Relaxed structures from a DFT study of the Se vacancy at the Zn core of the 30° Shockley partial in ZnSe (F-43m)

They can include metastable forms and reference structures, such as a clean host or a free molecule. Learned potentials proposed many of the starting structures, and made any amorphous part.

The defect in the dipole's cell (Se287Zn288, charge -1, net moment 1 μB), relaxed in r2SCAN:
575
Lattice="21.4935 -19.6491 0.9503 20.2659 19.6491 -1.1305 0 0 16.0278" pbc="T T T"
Se 11.005 9.384 -0.54
Zn 27.244 10.249 -0.535
Se 27.241 12.679 -0.488
Se 15.691 6.113 -0.376
Zn 24.961 6.971 -0.412
Se 17.988 9.385 -0.373
Se 24.94 9.411 -0.427
Zn 13.327 10.192 -0.438
Zn 20.303 10.209 -0.371
Se 13.35 12.668 -0.438
Zn 15.681 13.468 -0.36
Zn 22.631 13.5 -0.384
Zn 22.741 3.686 -0.279
Se 22.667 6.132 -0.345
Zn 18.003 6.926 -0.341
Se 20.314 12.663 -0.35
Se 22.665 15.948 -0.315
Zn 18.064 16.763 -0.266
Se 25.277 -0.412 -0.083
Zn 20.619 0.406 -0.086
Zn 29.299 3.984 -0.127
Zn 13.696 0.388 -0.035
Se 16.168 -3.7 0.143
Zn 18.455 -2.87 0.081
Zn 25.447 -2.869 0.102
Se 30.206 -3.592 0.207
Se 13.92 -6.984 0.323
Zn 30.186 -6.092 0.311
Zn 11.548 -2.869 0.284
Zn 9.295 -6.153 0.536
Se 9.275 -3.737 0.611
Zn 32.553 -2.906 0.579
Se 37.223 -3.717 0.662
Zn 4.724 -2.853 0.747
Se 39.676 -0.424 0.809
Se 4.802 -0.403 0.854
Se 32.785 -0.423 0.877
Zn 37.393 0.416 0.856
Zn 9.393 0.279 1.047
Zn 2.535 0.427 0.952
Se 37.496 2.87 0.993
Zn 33.095 3.778 1.123
Zn 5.114 3.677 1.188
Zn 30.716 0.612 1.317
Se 33.055 6.194 1.26
Se 9.817 2.763 1.364
Zn 7.513 6.903 1.394
Se 30.766 2.993 1.457
Se 12.165 6.048 1.535
Zn 28.403 7.05 1.474
Se 28.408 9.463 1.47
Zn 26.089 13.507 1.53
Zn 12.175 3.538 1.59
Se 26.128 6.157 1.596
Zn 14.48 6.887 1.615
Se 14.49 9.366 1.574
Se 21.469 9.393 1.631
Zn 16.812 10.184 1.628
Zn 23.776 10.227 1.585
Se 16.836 12.649 1.644
Se 23.776 12.669 1.61
Se 16.961 2.849 1.726
Zn 19.259 3.666 1.747
Zn 26.12 3.72 1.7
Se 19.189 6.12 1.67
Zn 21.493 6.944 1.659
Zn 19.159 13.476 1.659
Se 19.206 15.934 1.727
Zn 21.534 16.777 1.702
Se 23.872 2.851 1.758
Se 21.799 -0.421 1.93
Se 28.686 -0.42 1.914
Zn 17.151 0.397 1.915
Zn 24.086 0.405 1.906
Se 14.883 -0.429 1.971
Se 24.241 -16.766 2.099
Zn 19.573 -15.955 2.105
Se 19.636 -3.685 2.093
Se 26.642 -3.674 2.139
Zn 14.977 -2.874 2.135
Zn 21.938 -2.873 2.078
Se 19.677 -13.502 2.193
Se 26.653 -13.502 2.219
Zn 22.005 -12.68 2.18
Se 22.033 -10.22 2.203
Zn 17.408 -9.398 2.241
Zn 24.357 -9.409 2.222
Se 17.386 -6.954 2.224
Se 24.354 -6.946 2.187
Zn 19.691 -6.135 2.174
Zn 26.676 -6.145 2.232
Zn 28.972 -2.896 2.181
Zn 15.109 -12.654 2.281
Se 29.014 -10.256 2.311
Se 15.098 -10.22 2.32
Se 31.348 -6.943 2.339
Zn 12.753 -6.144 2.328
Se 12.707 -3.723 2.282
Zn 31.333 -9.432 2.397
Zn 10.47 -9.401 2.469
Se 10.45 -6.977 2.522
Zn 33.685 -6.176 2.517
Se 33.732 -3.7 2.587
Zn 8.136 -2.827 2.625
Se 5.83 -3.712 2.733
Zn 36.082 -2.903 2.674
Zn 40.844 0.417 2.82
Se 1.369 -0.412 2.947
Se 36.229 -0.438 2.854
Zn 6.015 0.367 2.864
Zn 33.977 0.451 2.902
Se 8.226 -0.467 2.975
Zn 36.456 3.703 3.05
Se 34.128 2.886 3.137
Se 6.258 2.842 3.192
Zn 31.909 7.014 3.286
Zn 8.66 3.506 3.379
Se 8.667 6.036 3.402
Se 29.588 6.22 3.445
Zn 29.557 3.805 3.495
Zn 10.984 6.88 3.515
Se 10.998 9.372 3.464
Zn 27.239 10.265 3.493
Se 27.24 12.69 3.523
Se 13.439 2.801 3.635
Se 15.69 6.106 3.63
Zn 24.959 6.974 3.611
Se 17.989 9.38 3.634
Se 24.94 9.413 3.584
Zn 13.322 10.182 3.57
Zn 20.305 10.205 3.639
Se 13.348 12.657 3.578
Zn 15.679 13.462 3.648
Zn 22.634 13.496 3.626
Se 27.328 2.886 3.682
Zn 15.736 3.639 3.708
Se 22.666 6.131 3.668
Zn 18.004 6.92 3.668
Se 20.315 12.659 3.658
Se 22.666 15.944 3.693
Zn 18.067 16.758 3.741
Se 20.436 2.85 3.772
Zn 22.719 3.684 3.763
Se 11.447 -0.512 3.859
Se 18.331 -0.419 3.936
Se 25.246 -0.427 3.935
Zn 20.616 0.401 3.92
Zn 27.495 0.455 3.903
Zn 13.657 0.325 3.979
Se 20.735 -16.775 4.099
Zn 23.079 -15.953 4.099
Se 16.159 -3.689 4.147
Se 23.123 -3.685 4.098
Zn 18.449 -2.868 4.087
Zn 25.435 -2.886 4.124
Se 23.158 -13.492 4.18
Zn 18.552 -12.672 4.211
Zn 25.495 -12.686 4.215
Se 18.563 -10.222 4.24
Se 25.523 -10.217 4.231
Zn 20.878 -9.404 4.21
Se 20.862 -6.95 4.182
Zn 16.214 -6.13 4.228
Zn 23.175 -6.143 4.184
Se 30.204 -3.626 4.237
Se 16.236 -13.5 4.272
Zn 13.943 -9.398 4.334
Zn 27.855 -9.42 4.298
Se 13.916 -6.967 4.328
Se 27.862 -6.941 4.251
Zn 30.188 -6.123 4.329
Zn 11.568 -2.847 4.324
Se 11.627 -10.21 4.461
Zn 9.294 -6.138 4.547
Se 9.276 -3.727 4.608
Zn 32.556 -2.908 4.593
Se 37.226 -3.723 4.675
Zn 4.726 -2.858 4.76
Se 39.679 -0.429 4.815
Se 4.804 -0.406 4.877
Se 32.775 -0.422 4.894
Zn 37.394 0.408 4.875
Zn 2.538 0.426 4.961
Se 37.572 2.859 5.041
Zn 5.098 3.679 5.179
Zn 33.083 3.785 5.182
Se 33.063 6.203 5.269
Zn 30.744 0.655 5.444
Se 9.897 2.769 5.436
Zn 7.505 6.912 5.372
Se 30.759 3.023 5.456
Se 12.181 6.092 5.541
Zn 28.416 7.029 5.472
Se 28.411 9.452 5.476
Zn 26.1 13.507 5.549
Zn 12.206 3.608 5.587
Se 26.136 6.154 5.603
Zn 14.499 6.905 5.62
Se 14.496 9.377 5.583
Se 21.473 9.393 5.642
Zn 16.817 10.188 5.633
Zn 23.784 10.226 5.602
Se 23.783 12.671 5.621
Se 16.964 2.852 5.737
Zn 26.169 3.716 5.7
Se 19.194 6.121 5.682
Zn 21.5 6.942 5.678
Se 16.839 12.65 5.65
Zn 19.161 13.477 5.665
Se 19.208 15.932 5.734
Zn 21.534 16.777 5.708
Zn 10.273 0.279 5.765
Se 23.904 2.854 5.766
Zn 19.266 3.665 5.773
Se 21.788 -0.421 5.94
Se 28.697 -0.413 5.926
Zn 17.159 0.401 5.931
Zn 24.07 0.407 5.928
Se 14.891 -0.428 5.99
Se 24.229 -16.766 6.101
Zn 19.629 -15.951 6.126
Se 19.631 -3.684 6.099
Zn 21.932 -2.872 6.089
Se 19.695 -13.497 6.207
Se 26.648 -13.501 6.22
Zn 22.018 -12.676 6.191
Se 22.039 -10.217 6.214
Zn 17.411 -9.394 6.25
Zn 24.362 -9.409 6.232
Se 17.385 -6.95 6.229
Se 24.355 -6.946 6.197
Zn 19.69 -6.133 6.182
Zn 26.677 -6.148 6.245
Se 26.64 -3.676 6.152
Zn 14.989 -2.869 6.156
Zn 28.966 -2.892 6.203
Zn 15.117 -12.65 6.291
Se 29.013 -10.253 6.312
Se 15.102 -10.215 6.327
Zn 12.757 -6.153 6.346
Se 12.722 -3.732 6.301
Zn 31.336 -9.44 6.405
Se 31.35 -6.953 6.355
Zn 10.466 -9.397 6.485
Se 10.451 -6.974 6.528
Zn 33.683 -6.169 6.529
Se 33.724 -3.693 6.607
Zn 8.167 -2.861 6.645
Se 5.846 -3.706 6.745
Zn 36.076 -2.901 6.683
Zn 40.851 0.418 6.823
Se 8.214 -0.44 6.904
Se 36.217 -0.438 6.864
Zn 5.981 0.442 6.873
Se 1.371 -0.414 6.952
Zn 33.954 0.448 6.966
Zn 36.473 3.708 7.064
Se 6.267 2.886 7.188
Se 34.16 2.884 7.153
Zn 31.92 7.011 7.308
Zn 8.668 3.624 7.366
Se 8.66 6.107 7.399
Zn 29.559 3.831 7.475
Se 29.594 6.241 7.451
Zn 10.996 6.893 7.531
Se 11.002 9.383 7.479
Zn 27.26 10.231 7.517
Se 27.246 12.666 7.537
Se 13.447 2.831 7.639
Se 15.691 6.113 7.639
Zn 24.985 6.959 7.629
Se 17.988 9.385 7.641
Se 24.95 9.402 7.596
Zn 13.325 10.189 7.58
Zn 20.303 10.209 7.645
Se 13.35 12.663 7.587
Zn 22.632 13.499 7.632
Se 27.345 2.885 7.694
Zn 15.751 3.649 7.72
Se 22.685 6.127 7.681
Zn 18.004 6.926 7.675
Se 20.314 12.663 7.664
Zn 15.682 13.462 7.655
Se 22.665 15.947 7.699
Zn 18.069 16.759 7.747
Se 20.478 2.859 7.788
Zn 22.781 3.678 7.794
Se 11.454 -0.466 7.937
Se 18.347 -0.414 7.948
Se 25.251 -0.42 7.941
Zn 20.632 0.409 7.94
Zn 27.515 0.457 7.925
Zn 13.697 0.389 7.981
Se 20.756 -16.776 8.128
Zn 23.094 -15.95 8.117
Se 23.121 -3.681 8.106
Zn 18.46 -2.863 8.099
Zn 25.432 -2.874 8.136
Se 23.167 -13.49 8.193
Zn 18.556 -12.669 8.22
Zn 25.504 -12.687 8.227
Se 18.566 -10.219 8.248
Se 25.527 -10.218 8.241
Zn 20.88 -9.401 8.217
Se 20.862 -6.947 8.19
Zn 16.22 -6.131 8.238
Zn 23.175 -6.138 8.192
Se 16.172 -3.691 8.159
Se 30.206 -3.618 8.245
Se 16.242 -13.495 8.281
Zn 13.944 -9.4 8.345
Zn 27.86 -9.426 8.311
Se 13.924 -6.97 8.34
Se 27.865 -6.945 8.261
Zn 30.186 -6.108 8.338
Zn 11.549 -2.868 8.301
Se 11.631 -10.208 8.47
Zn 9.295 -6.155 8.555
Se 9.276 -3.738 8.626
Zn 32.554 -2.842 8.61
Se 37.23 -3.726 8.678
Zn 4.725 -2.854 8.763
Se 39.694 -0.429 8.816
Se 4.804 -0.403 8.869
Se 32.691 -0.382 8.919
Zn 37.413 0.411 8.865
Zn 2.537 0.428 8.966
Zn 9.392 0.278 9.062
Se 37.563 2.861 9.067
Zn 5.115 3.678 9.204
Zn 33.081 3.764 9.183
Se 33.067 6.2 9.287
Se 9.815 2.763 9.377
Se 30.768 3.081 9.414
Zn 7.513 6.905 9.411
Se 12.163 6.048 9.55
Zn 28.47 6.95 9.534
Se 28.428 9.397 9.503
Zn 26.091 13.504 9.548
Zn 12.172 3.538 9.603
Se 26.164 6.14 9.627
Zn 14.478 6.887 9.629
Se 14.49 9.364 9.59
Se 21.469 9.395 9.645
Zn 16.811 10.185 9.642
Zn 23.778 10.226 9.6
Se 23.776 12.669 9.625
Se 16.965 2.851 9.742
Se 19.192 6.122 9.684
Zn 21.497 6.945 9.674
Se 16.837 12.649 9.66
Zn 19.158 13.477 9.673
Se 19.207 15.934 9.743
Zn 21.534 16.777 9.716
Se 23.998 2.869 9.8
Zn 19.265 3.667 9.766
Zn 26.313 3.701 9.785
Se 28.66 -0.406 9.937
Zn 17.155 0.399 9.931
Se 14.886 -0.427 9.986
Se 21.82 -0.407 9.956
Zn 24.112 0.421 9.952
Zn 30.766 0.748 9.977
Se 24.242 -16.765 10.116
Zn 19.617 -15.951 10.143
Se 19.643 -3.677 10.111
Zn 21.946 -2.86 10.101
Se 19.691 -13.497 10.217
Se 26.655 -13.501 10.236
Zn 22.015 -12.675 10.199
Se 22.038 -10.216 10.222
Zn 24.36 -9.405 10.238
Se 17.391 -6.947 10.24
Se 24.354 -6.943 10.203
Zn 19.696 -6.127 10.192
Zn 26.674 -6.138 10.247
Se 26.636 -3.673 10.157
Zn 14.978 -2.872 10.152
Zn 28.955 -2.853 10.195
Zn 15.106 -12.651 10.297
Se 29.016 -10.253 10.33
Se 15.107 -10.214 10.335
Zn 17.414 -9.391 10.258
Zn 12.752 -6.144 10.347
Se 12.708 -3.723 10.298
Zn 31.334 -9.425 10.417
Se 31.349 -6.937 10.366
Zn 10.463 -9.403 10.493
Se 10.449 -6.978 10.541
Zn 33.682 -6.153 10.534
Se 33.729 -3.68 10.606
Zn 8.136 -2.828 10.64
Se 5.83 -3.715 10.749
Zn 36.083 -2.902 10.686
Zn 40.849 0.417 10.834
Se 36.265 -0.447 10.853
Zn 6.015 0.368 10.879
Zn 34.005 0.414 10.903
Se 8.225 -0.467 10.99
Se 1.374 -0.412 10.961
Zn 36.409 3.696 11.081
Se 6.258 2.843 11.207
Se 34.106 2.855 11.178
Zn 31.888 7.005 11.322
Zn 8.66 3.508 11.394
Se 8.668 6.038 11.418
Se 29.638 6.069 11.509
Zn 10.985 6.883 11.53
Se 11 9.375 11.48
Zn 27.253 10.246 11.496
Se 27.242 12.676 11.535
Se 13.436 2.8 11.647
Se 15.688 6.106 11.642
Zn 24.968 6.972 11.61
Se 17.987 9.382 11.647
Se 24.944 9.412 11.595
Zn 13.323 10.187 11.583
Zn 20.302 10.209 11.649
Se 13.351 12.662 11.587
Zn 22.631 13.499 11.637
Zn 15.731 3.639 11.717
Se 22.672 6.13 11.677
Zn 18.001 6.923 11.677
Se 20.313 12.663 11.671
Zn 15.68 13.466 11.663
Se 22.665 15.947 11.708
Se 20.46 2.856 11.78
Se 27.585 2.912 11.767
Zn 30.068 3.575 11.801
Zn 22.753 3.68 11.756
Zn 18.065 16.761 11.755
Se 11.446 -0.514 11.873
Zn 20.621 0.406 11.936
Se 18.337 -0.417 11.952
Se 25.301 -0.395 11.972
Zn 13.655 0.324 11.992
Zn 27.582 0.464 11.994
Se 20.753 -16.776 12.14
Zn 23.09 -15.949 12.124
Se 23.141 -3.669 12.116
Zn 18.451 -2.866 12.103
Zn 25.455 -2.849 12.148
Se 23.165 -13.487 12.2
Zn 18.541 -12.675 12.228
Zn 25.499 -12.677 12.233
Se 25.528 -10.208 12.247
Zn 20.877 -9.4 12.226
Se 20.869 -6.944 12.198
Zn 16.213 -6.133 12.244
Zn 23.183 -6.127 12.201
Se 16.161 -3.691 12.163
Se 30.203 -3.58 12.244
Se 16.227 -13.508 12.287
Se 18.562 -10.224 12.256
Zn 13.94 -9.408 12.349
Zn 27.859 -9.402 12.315
Se 13.917 -6.974 12.344
Se 27.869 -6.921 12.266
Zn 30.186 -6.076 12.345
Zn 11.566 -2.848 12.339
Se 11.628 -10.22 12.477
Zn 9.291 -6.14 12.563
Se 9.274 -3.729 12.623
Zn 32.542 -2.815 12.588
Zn 30.903 1.274 12.626
Se 37.226 -3.721 12.691
Zn 4.724 -2.855 12.772
Se 39.684 -0.427 12.829
Se 4.802 -0.404 12.891
Se 32.768 -0.347 12.902
Zn 37.398 0.409 12.878
Zn 2.536 0.427 12.978
Zn 32.49 3.568 13.024
Se 37.544 2.859 13.067
Zn 5.103 3.682 13.196
Se 32.995 6.048 13.263
Se 9.897 2.769 13.45
Zn 7.508 6.919 13.386
Zn 28.423 6.997 13.411
Se 28.416 9.426 13.484
Zn 26.096 13.512 13.55
Zn 12.206 3.608 13.6
Zn 26.214 3.722 13.62
Se 12.182 6.092 13.554
Se 26.136 6.158 13.611
Zn 14.499 6.906 13.633
Se 14.497 9.378 13.595
Zn 16.818 10.191 13.647
Zn 23.778 10.231 13.602
Se 23.78 12.675 13.631
Se 16.958 2.851 13.743
Se 19.188 6.122 13.689
Zn 21.493 6.946 13.675
Se 21.469 9.397 13.651
Se 16.839 12.653 13.666
Zn 19.16 13.48 13.68
Zn 21.532 16.778 13.723
Zn 10.272 0.279 13.778
Se 23.936 2.862 13.763
Zn 19.257 3.667 13.765
Se 19.206 15.936 13.75
Se 28.994 -0.179 13.943
Zn 17.154 0.4 13.941
Zn 24.081 0.413 13.93
Se 14.888 -0.432 14.002
Se 21.797 -0.417 13.955
Se 24.236 -16.765 14.124
Zn 19.604 -15.95 14.149
Se 19.635 -3.689 14.113
Zn 21.937 -2.87 14.101
Se 19.689 -13.497 14.222
Se 26.652 -13.497 14.236
Zn 22.015 -12.67 14.206
Se 22.046 -10.209 14.228
Zn 24.37 -9.386 14.245
Se 17.378 -6.971 14.243
Se 24.381 -6.917 14.209
Zn 19.683 -6.141 14.196
Se 26.708 -3.601 14.161
Zn 14.986 -2.873 14.168
Zn 29.018 -2.669 14.177
Zn 15.037 -12.725 14.292
Se 15.075 -10.27 14.338
Se 29.016 -10.244 14.325
Zn 17.384 -9.421 14.262
Zn 26.705 -6.085 14.253
Se 12.72 -3.738 14.315
Zn 31.338 -9.427 14.417
Se 31.352 -6.937 14.362
Zn 12.755 -6.159 14.359
Zn 10.464 -9.406 14.489
Se 10.449 -6.982 14.543
Zn 33.684 -6.151 14.529
Se 33.722 -3.673 14.589
Zn 8.166 -2.86 14.658
Zn 36.071 -2.885 14.692
Se 5.845 -3.702 14.755
Zn 40.843 0.418 14.841
Se 8.213 -0.439 14.918
Se 36.219 -0.421 14.875
Zn 5.98 0.443 14.887
Zn 33.96 0.474 14.898
Se 1.365 -0.412 14.969
Se 33.939 2.911 15.032
Zn 36.312 3.691 15.024
Se 6.271 2.886 15.204
Zn 31.955 6.987 15.264
Zn 8.67 3.625 15.381
Se 8.663 6.107 15.411
Se 29.59 6.265 15.458
Zn 10.998 6.894 15.543
Se 13.447 2.83 15.652
Se 27.253 2.86 15.708
Zn 15.751 3.65 15.73
Zn 27.56 0.407 15.827
Se 20.45 2.855 15.782
Se 11.453 -0.467 15.949
Se 18.338 -0.42 15.958
Se 20.747 -16.777 16.141
Zn 23.087 -15.949 16.131
Se 23.134 -3.678 16.116
Se 23.165 -13.488 16.205
Zn 18.526 -12.684 16.226
Zn 25.502 -12.683 16.239
Zn 20.87 -9.406 16.228
Se 20.864 -6.95 16.201
Zn 16.215 -6.141 16.247
Zn 23.178 -6.136 16.2
Se 16.204 -13.514 16.286
Se 18.553 -10.231 16.259
Se 25.528 -10.212 16.253
Zn 13.938 -9.416 16.347
Zn 27.861 -9.416 16.32
Se 27.869 -6.931 16.27
Se 11.625 -10.232 16.476
